{"compound": "rhombohedral Cs2(AsF6)Cl", "space_group": "R-3m, #166", "method": "r2SCAN meta-GGA", "density of states effective mass for electrons [m0]": 1.1, "effective density of states in the conduction band at 300 K [cm⁻³]": 2.8e+19, "ΔE to next CB [eV]": 0.06, "effective mass of holes [m0]": 42, "hole DOS effective mass [m0]": 29, "effective valence band density of states (300 K) [cm⁻³]": 3.9e+21}